| compound | symmetry | case | method | remark | result | experiment |
|---|---|---|---|---|---|---|
| HfMgN₂ | I4₁/amd | - | HSE | - | computed lowest direct bandgap 1.797 eV | - |
| Cu₂MgSiS₂Se₂ | Fmm2 | - | RS-DDH | - | computed lowest direct bandgap 2.447 eV | - |
| TaBiV2O10 | Amm2 | - | LDA+U | - | computed lowest direct bandgap 1.177 eV | - |
| Pt₂HfSe₅Te | P3m1 | -0.8% (0001) biaxial strain | r2SCAN+rVV10 | - | computed lowest direct bandgap 0.899 eV | - |
| ordered Mg₀.₄Zn₀.₆Se₀.₈Te₀.₂ | R3m | - | M06-SX | - | computed lowest direct bandgap 1.655 eV | - |
| Be₂RbF₅ | C2 | - | GGA-PBEsol | - | computed lowest direct bandgap 7.247 eV | - |
| CdK₂Rb₂P₂ | R-3m | - | HSE | - | computed lowest direct bandgap 1.550 eV | - |
| LaLiTe₂ | R-3m | - | r²SCAN | - | computed lowest direct bandgap 2.357 eV | - |
| stannite-type CdCu₂GeTe₄ | - | pressurized to 1.5 GPa | r2SCAN0 | doubtful | computed lowest direct bandgap 1.534 eV | - |
| GaAl4P5 | I-4 | +1% biaxial strain in the (110) plane | HSE | - | computed lowest direct bandgap 2.680 eV | - |
| PdRb₂AsP | P2₁/m | (001) biaxial strain, ε∥ = +2.4%, ε⊥ = 0 | DD-RSH-CAM | - | computed lowest direct bandgap 2.348 eV | - |
| In2BiSbS2 | Cm | -2% uniaxial strain along [010] | HSE06+D3(BJ) | - | computed lowest direct bandgap 1.266 eV; energy relative to the unstrained structure 1.508 meV/atom; uniaxial stress σ (positive in tension) -0.931 GPa | - |
| AlGa₂B₃N₂P₄ | Cm | - | HSE | - | computed lowest direct bandgap 1.034 eV | - |
| AlYN₂ | P3m1 | - | HSE | - | computed lowest direct bandgap 3.613 eV | - |
| Ge₃S₅Se | Cm | +1% (001) biaxial strain | DSH | - | computed lowest direct bandgap 1.310 eV | - |
| Sr2CuO2Cl | R-3m | - | HSE | - | computed lowest direct bandgap 4.223 eV | - |
| BiIn₂Al₂AsSb₂ | Fmm2 | - | HSE | - | computed lowest direct bandgap 0.708 eV; harmonic mean of the directional hole effective masses 0.106 m_e | - |
| MgLu2HfO6 | R-3 | on the lattice of MgLa2HfO6 | r²SCAN | - | computed lowest direct bandgap 4.303 eV | - |
| ZrCu₂Cl₆ | R3 | - | HSE06+D3(BJ) | - | computed lowest direct bandgap 3.305 eV; harmonic mean of the directional hole effective masses 1.731 m_e | - |
| ordered Sn₀.₂₅Si₀.₇₅ | Pmmn | -1.5% (010) biaxial strain | B1WC | - | computed lowest direct bandgap 0.942 eV; energy relative to the unstrained structure 6.019 meV/atom; mean in-plane stress σ∥ (positive = tensile) -2.699 GPa | - |
| ottemannite ditin trisulfide | - | (001) biaxial strain, ε∥ = -1.5%, ε⊥ = 0 | r²SCAN | - | computed lowest direct bandgap 0.914 eV | - |
| 2H-aluminium nitride | - | -0.5% uniaxial deformation along [0001] | WC | - | computed lowest direct bandgap 4.161 eV | unstrained AlN (2H, P63mc): band gap 6.2 eV (direct) |
| NSe₂O | P-1 | pressurized to 2 GPa | HSE06+D3(BJ) | - | computed lowest direct bandgap 1.843 eV | - |
| Ca₂SrSb₂ | P-3m1 | - | DD-r2SCANH | - | computed lowest direct bandgap 2.771 eV | - |
| ScK₂SbTe₃S | Pm | +2.4% uniaxial deformation along [001] | HSEsol | - | computed lowest direct bandgap 1.944 eV | - |
| chalcopyrite AgInS2 | I-42d | - | HSE | - | computed lowest direct bandgap 1.517 eV | band gap 1.87 eV (tetragonal chalcopyrite) |
| MgCd2S3 | P-3m1 | -1% biaxial strain in the (0001) plane | HSE | - | computed lowest direct bandgap 2.506 eV | - |
| ordered Cd₀.₂₅Hg₀.₂₅Zn₀.₅O | R3m | - | HSE | - | computed lowest direct bandgap 0.483 eV; harmonic mean of the directional hole effective masses 0.531 m_e | - |
| half-Heusler TiIrAs | F-43m | at 4 GPa | HSE | - | computed lowest direct bandgap 1.826 eV | - |
| B4N2PAs | P3m1 | +0.75% shear strain between [11-20] and [0001] | HSE03 | doubtful | computed lowest direct bandgap 0.408 eV | - |
| HfTeH₂ | R3m | - | r²SCAN | - | computed lowest direct bandgap 1.053 eV | - |
| As2Se3 | P-3m1 | - | PBEsol+D3 | - | computed lowest direct bandgap 0.249 eV | As2Se3 (phase not stated): smallest direct gap 2.0 eV (single crystal, 300 K, optical absorption) |